Calculated properties

The ligand transfer F* + AlCl2(CH3) → Cl* + AlFCl(CH3), which hands Cl to a top Zr atom (originally bonded to 6 F) on (100) surface of β-ZrF4 (1.54 nm^2 surface supercell) was studied in HSE06-D3(BJ)//r2SCAN+rVV10 (remark: not checked against measurements), where its adsorption energy before reaction (negative if bound) equals -1.65 eV, its reaction energy (from the separated reactants to the separated products) equals 0.01 eV, its reaction energy (from the separated reactants to the adsorbed products, before desorption) equals -1.80 eV and its desorption energy of the gaseous product equals 1.81 eV.

the gas-phase dissociative electron attachment e⁻ + AlMePh → AlPh⁻ + CH3 was studied in ωB97M-V//ωB97X-D3(BJ) (remark: not checked against measurements), where its thermochemical threshold energy at 0 K equals 1.63 eV.